Simulation summary

We ran GGA-PBE on CaYAs (space group Pnma) and found that its volume is 26.8 Å³ per atom.
When NiMnWO$_{6}$ (space group P4$_{2}$nm) is calculated with r2SCAN+U, the largest local moment is 2.59 Bohr magnetons, the magnetisation μ$_{0M}$ is 0.00 T and the magnetic energy difference ΔE = E$_{other}$ − E$_{FM}$ (lowest-energy other order) is -20 meV per magnetic atom.
When MnAlSb2O6 (space group P-1) is calculated with r2SCAN+rVV10, the volume is 14.3 Å³ per atom.
When CaMg$_{3}$Zn$_{2}$P$_{4}$ (space group P$\bar{3}$m1) is calculated with HSE, the calculated E$_{g}$ is 1.41 eV.
We ran r²SCAN on RbTiO2 (space group I-42d) and found that its net spin moment is 0.25 μ_B/atom.
When H2O (space group I41/amd) is calculated with r2SCAN+rVV10, the net spin moment is 0.00 μ_B/atom.
When FeWCl$_{5}$ (space group C2/m) is calculated with r2SCAN+U+rVV10, the net spin moment is 0.00 μ_B/atom.
We ran r²SCAN on Cs3Pd2P4 (space group Amm2) and found that its net spin moment is 0.00 μ_B/atom.
When Bi$_{2}$B$_{4}$O$_{6}$Se$_{3}$ (space group P$\bar{3}$) is calculated with r²SCAN, the mass density is 4.92 g/cm³, the energy above the convex hull of competing phases is 41 meV/atom and the atomisation energy per atom is 5.37 eV per atom.
We ran r²SCAN on ErS (space group Fm-3m) and found that its mass density is 8.22 g/cm³ and its DOS(E$_{F}$) is 0.41 per eV per atom. Experimentally, ErS (Fm-3m) has a density of 8.38 g/cm³.
When sodium fluoborate (space group I$\bar{4}$2m) is calculated with HSE06, on the structure from HSE06, the ion-clamped dielectric constant from the HSE06 hybrid functional is 1.70.
When CoGa$_{3}$O$_{6}$ (space group P$\bar{1}$) is calculated with r2SCAN+U, the volume is 10.6 Å³ per atom.
We ran r2SCAN+rVV10 on Cs$_{2}$MoI$_{6}$ (space group Amm2) and found that its largest local moment is 2.22 Bohr magnetons and its magnetisation μ$_{0M}$ is 0.00 T.
We ran r²SCAN on SrNiF4 (space group Cmc21) and found that its largest local moment is 1.69 Bohr magnetons, its magnetisation μ$_{0M}$ is 0.00 T and its magnetic energy difference ΔE = E$_{other}$ − E$_{FM}$ (lowest-energy other order) is -48 meV per magnetic atom.
When Ba2P7Br (space group P21/m) is calculated with r²SCAN, the elastic shear modulus is 17 GPa and the Young's modulus is 43 GPa.
We ran r²SCAN on Li$_{2}$AgB$_{2}$ (space group P$\bar{6}$m2) and found that its mass density is 4.05 g/cm³, its energy above the convex hull of competing phases is 50 meV/atom, its atomisation energy per atom is 3.85 eV per atom and its DOS(E$_{F}$) is 0.17 per eV per atom.
When Rb2CuP (space group Cmcm) is calculated with r2SCAN+rVV10, the formation energy per atom is -0.40 eV per atom.
When RbCdInF$_{6}$ (space group Ima2) is calculated with r²SCAN, the formation energy per atom is -2.75 eV per atom.
We ran GGA-PBE on LaMgSi (space group P4/nmm) and found that its mass density is 4.35 g/cm³, its energy above the convex hull of competing phases is 48 meV/atom, its atomisation energy per atom is 3.94 eV per atom and its DOS(E$_{F}$) is 0.53 per eV per atom.
When Li$_{2}$CrVO$_{4}$ (space group C2/m) (start: r²SCAN) is calculated with G0W0@r2SCAN, the QP gap E$_{g}$ from r2SCAN-based G0W0 is 1.41 eV, the minimum spin-conserving direct band gap (r2SCAN+G0W0) is 1.68 eV, the CBM spin splitting (G0W0, r²SCAN starting point) is 0.78 eV and the spin splitting ΔE$_{VBM}$ (G₀W₀/r²SCAN) is 1.01 eV.
When CsRuNb$_{2}$Te$_{6}$ (space group P2$_{1}$/m) is calculated with HSE, the calculated E$_{g}$ is 0.00 eV.
We ran r2SCAN+rVV10 on Ca$_{2}$ZnN$_{2}$ (space group I4/mmm) and found that its mass density is 3.65 g/cm³, its energy above the convex hull of competing phases is -113 meV/atom and its atomisation energy per atom is 4.05 eV per atom.
When NiFeO(PO4) (space group Pnma) is calculated with r2SCAN+U, the mass density is 4.33 g/cm³ and the energy above the convex hull of competing phases is -19 meV/atom.
We ran r²SCAN on KAgCu(CN)3 (space group Cm) and found that its volume is 20.4 Å³ per atom.